At the a mean-field microkinetic model on r2SCAN+rVV10//rev-vdW-DF2 (worse than guessing on published processes) level, thermal atomic layer deposition of Ru on Ru(0001) from RuOF4 and CH3CH2OH, with RuOF4 dosed first (doses: 10 Pa for 2 s then 100 Pa for 10 s, with 5 s purges) (remark: this model missed its lab check; no growth of Ru, with solid RuO2 favoured; that may be false, as this functional puts deposition too far uphill; a gap in growth may be false, as a full layer can jam in the model) shows a net growth per cycle (GPC) of Ru at 300 °C of 0.00 atoms/nm² and a net growth per cycle (GPC) of Ru at 400 °C of 0.00 atoms/nm².